According to r²SCAN+rVV10, a shorted capacitor of polar (Pca21) ZrO2 (001) between Mo(110) electrodes (8 cation planes thick, bcc Mo strained to fit the film, abrupt single-domain model, polarization counted from cubic fluorite, with 1 O added for each outermost cation at its top interface, polarized toward the top interface) (remark: the same calculation in HSE06 missed its lab check) has an n-type SBH (polarization away from the interface) of 1.39 eV, an electron Schottky barrier height with polarization pointing toward the interface of 1.41 eV, a hole barrier height for polarization directed away from the interface of 3.02 eV and a hole barrier height for polarization directed toward the interface of 2.99 eV. At the binary-encounter-Bethe (BEB) theory on G0W0 levels//ωB97X-D3(BJ) level, gaseous MoF4Cl (name: chlorotetrafluoromolybdenum) (remark: not checked against measurements) shows an electron-impact total ionization cross section (TICS) at 100 eV of 11.8 Å², an electron-impact total ionization cross section (TICS) at 200 eV of 10.5 Å², an electron-impact total ionization cross section (TICS) at 500 eV of 6.74 Å² and an electron-impact total ionization cross section (TICS) at 1000 eV of 4.24 Å². At the r2SCAN meta-GGA level, the H_i-O_i defect pair in molybdenum (Im3̄m) (108-site supercell, 2.29 Å apart, sharing 1 host neighbour, H beside 4 Mo, O beside 4 Mo) (remark: not checked against measurements) shows an E_bind (> 0 attractive, < 0 repulsive) of 0.168 eV. At the HSE06 hybrid DFT level, the O-site F dopant in amorphous InGaZnO (In/Ga/Zn = 3/2/1) (at an O site originally bonded to Ga at 1.87 Å, Zn at 2.04 Å, Zn at 2.09 Å, In at 2.10 Å) (remark: a learned potential made the glass; not checked against measurements; one site in one model; includes a lasting rearrangement of the glass) shows a Fermi level, counted upwards from the conduction band minimum, at which the ion takes two electrons and parts into a neutral O vacancy and a distant ion (charge +1) of 0.68 eV. At the r²SCAN+rVV10 level, the P21/c monoclinic phase of HfO₂ with Tb dopants at 18.8% of cation sites and charge-neutralizing O vacancies at 4.69% of sites (stress-free, one quasi-random Hf26Tb6O61 cell) shows a cell angle beta of 98.5 deg and a volume per cation of 35.45 Å^3. At the RPBE on rescaled r²SCAN geometries level, a free-standing 0.64 nm diameter [110] nanowire of Mo3Al (Pm-3n) (15 atoms per repeat, as Al4Mo11, 300 K, current along the wire) (remark: not checked against measurements) shows a ballistic conductance of 2.29 G₀, a specific ballistic conductance G_b/A of 0.537 ×10¹⁵ S/m², a ballistic conductance per unit area normalised by its bulk value of 1.10 and an electrical conductivity normalized to the bulk value for the same constant relaxation time of 0.543. According to B3LYP-D4/C-PCM, the intermediate in the aqueous cleavage of the Si-O bond of Si(OH)3-OH by water (1 further explicit water, in pure water, associative path; at this point: adduct) has a Si-O bond distance (bond to the leaving group) of 1.715 Å. At the harmonic transition-state theory on RPBE//rev-vdW-DF2 level, the reaction Ir(C2H4)2(acac)* → Ir(CH3C(O)CC(CH3)O)(C2H4)2* + H* on Ir(111) precovered with 7.4 O per nm² (1.61 nm² cell, acac: acetylacetonate) (remark: may be too fast, as any rise to the separated fragments isn't counted) shows a log10 of the reactive sticking coefficient at 300 °C, neglecting site blocking by the layer of -33.3. At the r²SCAN molecular dynamics level, one impact of a neutral 25 eV Ar atom on bare (1̄11)-oriented monoclinic HfO₂ surface (incident at 55° from the normal, on a line that passes 1.80 Å from Hf 1.2 Å below the top and 1.58 Å from O 0.4 Å below the top, slab at 0 K, depths below the host's highest atom, negative above it) (remark: one trajectory, not a mean) shows a depth of the impinging particle after 36.8 fs of simulation time of -0.74 Å, a depth of the impinging particle after 43.3 fs of simulation time of -0.55 Å, a depth of the impinging particle after 63.8 fs of simulation time of -0.54 Å, a depth of the impinging particle after 89.1 fs of simulation time of -1.31 Å, a depth of the impinging particle after 112.7 fs of simulation time of -2.19 Å and a depth of the impinging particle after 147 fs of simulation time of -3.46 Å. According to r²SCAN+rVV10, a surface Ge atom (bonded to 3 Ge, and to Ru of the adsorbate; 0.5 Å below the adsorbate-free surface's top heavy atom; one of 2 alike) beside intact adsorbed Ru(EtCp)2 on p(2×2) asymmetric-dimer reconstruction of clean Ge(100) (coverage 0.78 per nm²) (remark: partly dissociated, with a bond stretched by over 18%) has a smallest bond length d(Ge–Ge) of 2.50 Å, a length of the longest germanium–germanium bond of 2.60 Å and a substrate–adsorbate bond distance d(Ge–Ru) of 2.59 Å. At the LAK on r²SCAN geometries level, an O vacancy holding one H (charge 0; as H on metal; the missing O was bonded to 2 In and 1 Zn; nearest metals Zn at 2.0 Å, In at 2.1 Å, In at 2.6 Å, Zn at 2.8 Å and Zn at 3.0 Å) in a-In-Zn-O (cation ratio In:Zn = 1:5) (remark: not checked against measurements; a learned potential made the glass; it may ionize in a larger cell; this form is never the stable one in HSE06) shows a standard deviation of the complete electron paramagnetic resonance line shape from hyperfine coupling to indium, gallium and hydrogen nuclei of 251.0 mT, an rms EPR linewidth ΔB_rms (whole pattern, In, Ga and H hyperfine structure, top-contributing nucleus left out) of 9.3 mT and a spin participation ratio (as a fraction of a cell of about 150 atoms) of 0.061. At the ωB97M-V//ωB97X-D3(BJ) level, the vapor-phase ligand metathesis of TiF₄ with Ga(CH₃)₃ giving Ti(CH₃)F₃ and Ga(CH₃)₂F (remark: not checked against measurements) shows a ΔH_rxn at 298 K of 54.0 kJ/mol, a Gibbs free energy change for the reaction at 100 °C and 1 bar of 45.0 kJ/mol, a Gibbs free energy change for the reaction at 200 °C and 1 bar of 42.3 kJ/mol, a Gibbs free energy change for the reaction at 300 °C and 1 bar of 39.6 kJ/mol and a Gibbs free energy change for the reaction at 400 °C and 1 bar of 36.7 kJ/mol.